{"formula": "magnesium bismuth oxide MgBi2O6", "sg": "P42/mnm, no. 136", "case": "Ga on the Mg site, 1 out of 4", "xc": "MS-PBEl", "remark": "doubtful: it includes the strain energy of another functional's geometry", "substitution energy [eV]": 1.1}
{"formula": "ordered In1.5Al1.5NAs2", "sg": "P3m1, no. 156", "case": "S on the As site (site 3 of 4), 1 out of 12", "xc": "r2SCAN", "substitution energy [eV]": -0.8}
{"formula": "lanthanum aluminum selenide La5AlSe8", "sg": "I-4, no. 82", "case": "P on the Se site (site 1 of 2), 1 out of 16", "xc": "PBEsol", "remark": "doubtful", "substitution energy [eV]": 1.2}
{"formula": "LaCuNiGe2", "sg": "Cmme", "case": "Al substituting for Ge (5-fold site), 1 in 12", "xc": "HSE06", "substitution energy [eV]": 0.7}
{"formula": "hafnium zirconium nitride Hf6ZrN7", "sg": "C2/m, no. 12", "case": "S on the N site (site 3 of 4), 1 out of 21", "xc": "PBEsol", "substitution energy [eV]": 2.6}
{"formula": "Ti3C2Si MAX phase", "case": "Ga on the Si site, 1 out of 8", "xc": "PBEsol", "substitution energy [eV]": 0.2}
{"formula": "In2V4CN", "sg": "P-3m1, no. 164", "case": "Si on the C site, 1 out of 4", "xc": "PBEsol", "substitution energy [eV]": 3.1}
{"formula": "zirconium iron antimonide Zr5FeSb3", "sg": "P63/mcm, no. 193", "case": "Sn on the Sb site, 1 out of 12", "xc": "HSE06", "remark": "doubtful: it includes the strain energy of another functional's geometry", "substitution energy [eV]": 0.6}
{"formula": "Au5AgGa", "sg": "P4/mmm", "case": "Al substituting for Ga, 1 in 4", "xc": "r2SCAN+SOC", "remark": "doubtful: it includes the strain energy of another functional's geometry", "substitution energy [eV]": -0.6}
{"formula": "Zn3S2Se", "sg": "P-4m2, no. 115", "case": "P on the S site (site 2 of 2), 1 out of 16", "xc": "r2SCAN", "substitution energy [eV]": 2.6}
{"formula": "kotulskite (palladium monotelluride)", "sg": "P63/mmc, no. 194", "case": "Cl on the Te site, 1 out of 16", "xc": "PBEsol", "substitution energy [eV]": 0.3}
{"formula": "ScSbSe2Te", "case": "As on the Te site (next to 3 Sb) in a sheet, 1 out of 6", "xc": "PET-MAD-S 1.6 (machine-learned potential)", "substitution energy [eV]": 0.2}